KBr3 [Pnnm]; DD-r²SCANH with spin-orbit coupling; Eg^dir − Eg (DD-r2SCANH) 0.10 eV
cubic lanthanum oxyfluoride [F-43m, #216]; DD-r²SCANH with spin-orbit coupling; Eg^dir − Eg (DD-r2SCANH) 0.00 eV
orthorhombic BaTeO3 (barium tellurite) [Pna2_1, #33]; DD-r²SCANH with spin-orbit coupling; Eg^dir − Eg (DD-r2SCANH) 0.00 eV
cotunnite-type thorium oxide; DD-r²SCANH with spin-orbit coupling; Eg^dir − Eg (DD-r2SCANH) 0.00 eV